Si vacancy in LuSi [Cmcm] was studied in RPBE (remark: the same calculation in r2SCAN missed its lab check on diffusion in compounds), where its effective E_f of the defect in stoichiometric material at 300 °C equals 1.85 eV.

Within RPBE, the Si vacancy on the Si termination of C54-phase TiSi2(111) (top atoms shifted to the lowest form found in the cut's own cell, with a the shortest axis and c the longest) (remark: not checked against measurements; its lowest form is 2 × Si vacancy plus Si adatom; a lower form of the defect may exist) is found to have an effective formation energy for the stoichiometric composition of the bulk at 300 °C, relative to that bulk of 0.42 eV.

Within GGA-PBEsol, the point defect Si_i in hexagonal Pd2Si [No. 189] (remark: not checked against measurements; the crystal distorts easily, so it may depend on the cell) is found to have an effective E_f of the defect in stoichiometric material at 300 °C of 0.74 eV.

Within r²SCAN, the point defect V_Al in cubic Al2Ca [No. 227] (remark: this method missed its lab check on diffusion in compounds) is found to have an effective E_f of the defect in stoichiometric material at 300 °C of 1.34 eV.